With DD-PBE0 + transition-state theory with r²SCAN prefactors, we obtain for interstitial H in amorphous InGaZnO4 of low density (5.24 g/cm³) (168-atom sample no. 8) (remark: a learned potential made the glass; the activation energy is too high, to judge by measurements) an effective activation energy of defect diffusion, charge state +1, 100 to 400 °C of 1.54 eV and a lg(D_0 / cm² s⁻¹), charge state +1, Arrhenius fit over 100–400 °C of -2.0.